DFT results

Task: estimate the DFT (PBEsol) result for an In_Sn center in rhombohedral ZnSnF6 (zinc hexafluorostannate) (space group R-3) (1 out of 4) (remark: doubtful).
Answer: net spin moment of the cell 0.407 μB and largest spin moment on one atom 0.046 μB

Task: estimate the OFR2 result for a Zr_Nb center in tetragonal CaNb2Ru3 (space group P4/mmm) (1 out of 8).
Answer: density of states within about 0.4 eV of the Fermi level 0.492 states/eV per atom

Task: estimate the DFT (PBEsol) result for tetragonal Li4Ti4Pt4Al3Ga (space group I4mm).
Answer: density of states within about 0.4 eV of the Fermi level 0.502 states/eV per atom

Q: What does OFR2 give for tetragonal ScAlGe (space group I4/mmm)?
A: The volume is 18 Å³ per atom.

Q: What does DFT (PBEsol) give for a (001)-oriented monoclinic zinc diarsenide surface (film 3.9 angstroms in thickness)?
A: The electron affinity is 4.5 eV.

Q: What does DFT (LDA) give for a (10-10)-oriented trigonal Ru2IrO6 surface (space group P-3m1) (film 11.9 angstroms in thickness)?
A: The density of states within about 0.2 eV of the Fermi level is 0.468 states/eV per atom.

Q: What does DFT (r2SCAN) give for the (010) surface of TaRuSi (space group P21/m) (3.7 Å film)?
A: The mean distance to the nearest neighbour is 2.445 Å, the distance between the film's outermost nuclei is 3.427 Å and the shortest distance between two atoms is 2.411 Å.

Q: What does HISS give for a (11-20)-oriented trigonal KMnSbI6 surface (space group P312) (film 11.3 angstroms in thickness)?
A: The electron affinity is 3.8 eV.

Task: estimate the DFT (r2SCAN) result for the (110) surface of Fe4Pt4Ni (space group I4/mmm) (11.4 Å film).
Answer: magnetic moment 1.7 μB per atom

Task: estimate the r²SCAN+D3(BJ)-ATM result for monoclinic HgTl2SnI4 (space group C2/m) (remark: doubtful: it includes the strain energy of another functional's geometry).
Answer: formation energy -0.7 eV per atom

Task: estimate the DFT (PBEsol) result for hexagonal UPt3.
Answer: lattice constant a 5.670 Å, lattice constant c 4.962 Å, density 19.79 g/cm³, mean distance to the nearest neighbour 2.818 Å and shortest distance between two atoms 2.812 Å
In the lab, UPt3 (P63/mmc) shows a = 5.754, c = 4.89 Å and a density of 19.43 g/cm³ (DO19 type, X-ray density, X-ray diffraction).

Task: estimate the rVV10 result for triclinic MnS5F (space group P1).
Answer: lowest optical phonon at the zone centre (negative if imaginary) 44.77 cm⁻¹

Q: What does r²SCAN+SOC give for a neutral Ti_i center in triclinic Hf2Ti2N3 (space group P-1) (relative to the pure elements, supercell of 35 atoms) (remark: doubtful: it includes the strain energy of another functional's geometry)?
A: The formation energy is 6.1 eV.

Task: estimate the DFT (r2SCAN) result for a (11-20)-oriented rhombohedral Y4CuZn2Ga surface (space group R-3m) (film 4.9 angstroms in thickness).
Answer: mean distance to the nearest neighbour 2.887 Å, distance between the film's outermost nuclei 2.732 Å and shortest distance between two atoms 2.750 Å

Task: estimate the vdW-DF result for the (010) surface of YCuSTe (space group P21/c) (11.0 Å film).
Answer: ionization energy 5.1 eV

Task: estimate the DFT (r2SCAN) result for tetragonal Ag3Sn (space group P4/mmm).
Answer: lattice constant a 8.454 Å and lattice constant c 8.449 Å

Task: estimate the DFT (PBEsol) result for a F_O center in pyrite-type cadmium peroxide (1 out of 16).
Answer: substitution energy -1.6 eV

Q: What does DFT (PBEsol) give for a (110)-oriented tetragonal Ag9Cu surface (space group P4/m) (film 18.0 angstroms in thickness) (remark: doubtful)?
A: The density of states within about 0.2 eV of the Fermi level is 0.281 states/eV per atom.

Task: estimate the DFT (PBEsol) result for a (110)-oriented orthorhombic Sr2CdSb2 surface (space group Cmc21) (film 9.1 angstroms in thickness).
Answer: ionization energy 3.2 eV

Q: What does DFT (r2SCAN) give for the (001) surface of MnCoPt2Ni2 (space group P2/m) (19.0 Å film)?
A: The surface energy is 1.4 J/m².

Task: estimate the DFT (r2SCAN) result for an Ag_Pd center (next to 4 Cu, 4 Mg and 6 Pd) in tetragonal Mg4Pd5Cu (space group P4/mmm) (1 out of 20).
Answer: substitution energy 0.8 eV

Task: estimate the OFR2 result for As substituting for Se (site 2 of 4) in Ta3RuSe8 (space group Cm) (1 in 16).
Answer: density of states within about 0.4 eV of the Fermi level 0.442 states/eV per atom

Task: estimate the DFT (PBEsol) result for a (10-10)-oriented hexagonal VIrGa surface (space group P-62m) (film 18.6 angstroms in thickness).
Answer: surface energy 2.6 J/m²

Task: estimate the hybrid DFT (HSE06) result for tetragonal Ti3Fe2Pd (space group P4/mmm).
Answer: theoretical band gap 0.0 eV